First-principles data

crystal & case & functional & remark & result \\
\hline
Pnma NiGe(011) on a Pmn2_1 Cu2MgSiSe4(110) substrate & - & r²SCAN+rVV10 with HSE06 band edges & this method failed a lab check: a barrier's change between two metals on one substrate & Schottky barrier to the conduction band 1.15 eV; Schottky barrier to the valence band 0.97 eV \\
ScPd3/diamond(100) interface & - & DFT-r2SCAN & - & areal energy density of the interface 4.26 J/m² \\
RuAl(110) on Al-ended Ti2AlC(0001) (211 MAX structure) & - & r²SCAN+rVV10 & - & separation between the metal and substrate slabs 2.06 angstrom \\
P4/mmm PdHg(111) on I4/mcm W5Si3(100) & - & r²SCAN+rVV10 & - & interfacial work of separation 2.96 J/m²; shortest interfacial contact distance 2.27 angstrom; contact potential difference 0.11 eV \\
R-3m HgIn(01-12)/Fm-3m K2PtCl6(100) interface & - & r²SCAN+rVV10 & - & shortest interfacial contact distance 2.80 angstrom; interface dipole Δ -0.13 eV \\
P63/mmc Ho(10-11) on F-43m ScAuSn(110) & - & r²SCAN+rVV10 & this method failed a lab check: work of separation & interfacial work of separation 2.58 J/m² \\
Hf2Cu/3C-SiC(110) interface & - & r²SCAN with HSE06 band edges & this method failed its lab check & Schottky barrier to the conduction band 0.41 eV; Schottky barrier to the valence band 1.81 eV \\
Pm-3m ZrRu(110) on P212121 Ag2GeO3(011) & - & r²SCAN+rVV10 with HSE06 band edges & this method failed a lab check: a barrier's change between two metals on one substrate & Schottky barrier to the conduction band -0.16 eV; Schottky barrier to the valence band 1.40 eV \\
rock salt-structured MgO(001)/Rh(001) interface & - & r²SCAN+rVV10 with HSE06 band edges & - & Schottky barrier to the conduction band 3.67 eV \\
Os(0001) on HfO2(001) (tetragonal zirconia structure) & - & r²SCAN+rVV10 & this method failed a lab check: a work of adhesion's change between two substrates & interfacial work of separation 1.48 J/m²; work of adhesion (capped at twice the metal surface energy) 1.48 J/m²; equilibrium contact angle 126 degrees \\
amorphous Al0.8Hf0.2O1.6 on monolayer WSe2 & - & dielectric-dependent PBE0 & a learned potential made the glass; this method failed its lab check & theoretical band gap of the dielectric 7.077 eV \\
P4/nmm LiOH(001)/P4_2/nmc HfO2(001) interface & - & r²SCAN+rVV10 & - & interfacial work of separation 0.74 J/m²; shortest interfacial contact distance 1.67 angstrom; interface dipole Δ -3.55 eV \\
R-3 BaSnF6(01-12)/P6_3/mmc BaAgP(10-12) interface & - & r²SCAN+rVV10 & - & interfacial work of separation 1.08 J/m²; shortest interfacial contact distance 2.45 angstrom; interface dipole Δ 0.69 eV \\
Ia-3 In2O3(100) grown on Fm-3m PbTe(100) & - & r²SCAN+rVV10 with HSE06 band edges & - & ΔEv (In2O3 relative to PbTe) -2.80 eV \\
NiSi2/3C-SiC(110) interface & - & DFT-r2SCAN & - & areal energy density of the interface 1.88 J/m² \\
film of largely disordered MoTl on amorphous ZrO2, interfacial oxygen 2 nm⁻² & - & r²SCAN with HSE06 band edges & a learned potential made the glass; doubtful & Schottky barrier to the valence band 3.571 eV \\
P4/mmm NbIr(100) on P-3m1 ZrTe2(0001) & - & r²SCAN+rVV10 & - & interfacial work of separation 1.73 J/m²; shortest interfacial contact distance 2.79 angstrom; contact potential difference -1.24 eV \\
monolayer InSe on ZrSiTe & - & r²SCAN+rVV10 & - & unrelaxed separation energy per unit area 0.236 J/m²; sheet-to-surface distance 3.558 angstrom; contact work function 4.917 eV; change in E_vac after adding the 2D layer 0.006 eV \\
film of largely disordered Pb3Ru on amorphous Al2O3, interfacial oxygen 7 nm⁻² & - & DFT-r2SCAN & a learned potential made the glass; this method failed its lab check & effective work function of the metal on the dielectric 4.591 eV \\
P6_3/mcm Y5Ge3(10-10)/Fd-3m La2Hf2O7(110) interface & - & r²SCAN+rVV10 & this method failed a lab check: work of separation & interfacial work of separation 1.14 J/m² \\
Pm-3m VTc(110) on a Pnma Sb2S3(101) substrate & - & r²SCAN+rVV10 with HSE06 band edges & this method failed a lab check: a barrier's change between two metals on one substrate & Schottky barrier to the conduction band 1.01 eV; Schottky barrier to the valence band 0.78 eV \\
Te in place of Ge or Si at the interface of C49-TiSi2(010) on Si0.5Ge0.5(001) & 1.62×10¹⁴ per cm² & DFT-r2SCAN & a lone dopant may differ; an idealized interface; this method failed its lab check & interfacial segregation energy relative to bulk Si0.5Ge0.5 -2.75 eV \\
P6_3/mmc GaS(0001)/I-42d AgAlSe2(103) interface & - & r²SCAN+rVV10 & - & interfacial work of separation 0.19 J/m²; shortest interfacial contact distance 2.78 angstrom; interface dipole Δ -0.30 eV \\
CrSi/InGaP2(001) interface & - & DFT-r2SCAN & - & areal energy density of the interface 1.53 J/m² \\
F-43m GaP(110) on I-42d CuGaSe2(110) & - & r²SCAN+rVV10 & - & interfacial work of separation 1.56 J/m²; shortest interfacial contact distance 2.21 angstrom; interface dipole Δ 0.01 eV \\
zircon-structured YVO4(110)/W(110) interface & - & r²SCAN+rVV10 with HSE06 band edges & - & Schottky barrier to the conduction band 0.43 eV \\
WNi4/AlN(000-1) interface & - & DFT-r2SCAN & - & areal energy density of the interface 2.68 J/m² \\
Pnma YF3(101) on Pm-3m NiAl(111) & - & r²SCAN+rVV10 & this method missed its lab check & total (electronic + ionic) dielectric constant of the film's bulk phase along the interface normal 11.8; bulk electronic dielectric constant of the film material normal to the interface 2.56 \\
Pnma GeS(001) on F-43m CdTe(110) & - & r²SCAN+rVV10 with HSE06 band edges & - & ΔEv (GeS relative to CdTe) 0.37 eV; ΔEc (GeS relative to CdTe) 0.76 eV \\
ζ-Fe2N-structured W2C(101)/Zr(0001) interface & - & r²SCAN+rVV10 & - & separation between the metal and substrate slabs 1.86 angstrom \\
I4_1/amd ScPO4(110) grown on Fm-3m CaSe(100) & - & r²SCAN+rVV10 with HSE06 band edges & - & ΔEv (ScPO4 relative to CaSe) -3.65 eV; ΔEc (ScPO4 relative to CaSe) 0.21 eV \\
Zr3Si2/Si(111) interface, with interfacial In & - & r²SCAN with HSE06 band edges & this method failed its lab check & Schottky barrier to the conduction band 0.71 eV; Schottky barrier to the valence band 0.41 eV \\